Calculated properties

rhombohedral AgH₃N₃C₃O₃Cl [R3m] was studied in DFT-r2SCAN, where its volumetric mass density equals 2.417 g/cc, its mean nearest-neighbour distance equals 1.290 Å, its a-axis length equals 7.934 Å and its mean bond length between the Ag site and its 3 nearest neighbours equals 2.353 Å.
Within DFT-r2SCAN, rhombohedral Al1 Ga4 N2 Sb3 [R3m] is found to have a volumetric mass density of 5.423 g/cc, a mean nearest-neighbour distance of 2.235 Å, an a-axis length of 3.891 Å, a lattice constant c of 48.99 Å and a mean bond length between the Sb site and its 4 nearest neighbours of 2.583 Å.
orthorhombic Al2 B2 Ga1 P5 [Imm2] was studied in DFT-r2SCAN, where its volumetric mass density equals 2.991 g/cc, its mean nearest-neighbour distance equals 2.192 Å, its a-axis length equals 3.559 Å, its unit cell dimension b equals 3.568 Å, its lattice constant c equals 26.25 Å and its mean bond length between the P site and its 4 nearest neighbours equals 2.218 Å.
tetragonal Au4 Ca1 Pd2 [I4/mmm] was studied in DFT-r2SCAN, where its volumetric mass density equals 13.33 g/cc, its mean nearest-neighbour distance equals 2.781 Å, its a-axis length equals 6.933 Å, its lattice constant c equals 5.396 Å and its mean bond length between the Ca site and its 20 nearest neighbours equals 3.411 Å.
Within DFT-r2SCAN, hexagonal Au1 Ti1 Zn4 [P6/mmm] is found to have a volumetric mass density of 9.374 g/cc, a mean nearest-neighbour distance of 2.586 Å, an a-axis length of 4.266 Å, a lattice constant c of 5.693 Å and a mean bond length between the Ti site and its 14 nearest neighbours of 2.825 Å.
Within DFT-PBEsol, triclinic Co3 Cr1 Mo2 Pt3 Ta3 [P1̄] is found to have a volumetric mass density of 15.34 g/cc, a mean nearest-neighbour distance of 2.648 Å, an a-axis length of 5.358 Å, a unit cell dimension b of 5.422 Å, a lattice constant c of 6.619 Å and an average distance between Mo and its 12 nearest neighbours of 2.715 Å.
orthorhombic In1 Nb1 O4 [Cmmm] was studied in DFT-HSE06, where its volumetric mass density equals 6.124 g/cc, its mean nearest-neighbour distance equals 1.995 Å, its a-axis length equals 6.735 Å, its unit cell dimension b equals 6.979 Å, its lattice constant c equals 3.135 Å and its mean bond length between the In site and its 6 nearest neighbours equals 2.156 Å.
hexagonal Ge2 Ru6 Si1 [P6̄] was studied in DFT-PBEsol, where its volumetric mass density equals 10.40 g/cc, its mean nearest-neighbour distance equals 2.403 Å, its a-axis length equals 6.135 Å, its lattice constant c equals 3.819 Å and its average distance from the Ru site to its first coordination shell equals 2.669 Å.
Within DFT-r2SCAN, monoclinic Al2 Mg1 S3 Se1 [Cm] is found to have a volumetric mass density of 2.650 g/cc, a mean nearest-neighbour distance of 2.314 Å, an a-axis length of 7.381 Å, a unit cell dimension b of 7.464 Å, a lattice constant c of 5.767 Å and a conventional unit cell angle β of 91.19 °.
Within r2SCAN+D3(BJ), Sb5AsP6 [P31m] is found to have a volumetric mass density of 4.490 g/cc, a mean nearest-neighbour distance of 2.502 Å, an a-axis length of 6.359 Å, a lattice constant c of 9.183 Å, an average distance between As and its 3 nearest neighbours of 2.382 Å and an average distance between Sb and its 3 nearest neighbours of 2.568 Å.
tetragonal Cl4 Li1 Mg1 Rb1 [I4mm] was studied in DFT-r2SCAN, where its volumetric mass density equals 2.243 g/cc, its mean nearest-neighbour distance equals 2.463 Å, its a-axis length equals 4.750 Å, its lattice constant c equals 16.97 Å and its mean bond length between the Li site and its 9 nearest neighbours equals 3.485 Å.
pyrite-type SiN₂ (-1.2% equibiaxial strain in (001)) was studied in DFT-r2SCAN, where its volumetric mass density equals 4.342 g/cc, its mean nearest-neighbour distance equals 1.600 Å, its shortest N nearest-neighbour distance equals 1.465 Å, its distance from N to its farthest first-shell neighbor equals 1.465 Å and its (001) out-of-plane strain equals 0.444 %.
monoclinic Ge2 In1 O7 Y1 [C2] was studied in DFT-r2SCAN, where its volumetric mass density equals 5.187 g/cc, its mean nearest-neighbour distance equals 1.828 Å, its a-axis length equals 6.879 Å, its unit cell dimension b equals 8.930 Å, its lattice constant c equals 4.900 Å and its conventional unit cell angle β equals 101.4 °.
Within DFT-r2SCAN, rhombohedral Ga1 Sb1 [R3̄m] is found to have a volumetric mass density of 5.468 g/cc, a mean nearest-neighbour distance of 2.566 Å, an a-axis length of 4.344 Å, a lattice constant c of 21.35 Å and a shortest interatomic distance involving Ga of 2.464 Å. In experiments on Ga1 Sb1 (F-43m), the density is 5.6137 g/cm³ (single crystal, 298 K).
Within DFT-r2SCAN, tetragonal Ca1 Cu2 Zr1 [P4/mmm] is found to have a volumetric mass density of 5.469 g/cc, a mean nearest-neighbour distance of 2.840 Å, an a-axis length of 3.377 Å, a lattice constant c of 6.880 Å and a mean bond length between the Cu site and its 13 nearest neighbours of 3.068 Å.
monoclinic Cl2 Cu1 Rb1 [C2/m] was studied in DFT-r2SCAN, where its volumetric mass density equals 2.264 g/cc, its mean nearest-neighbour distance equals 2.392 Å and its average distance between Rb and its 6 nearest neighbours equals 3.299 Å.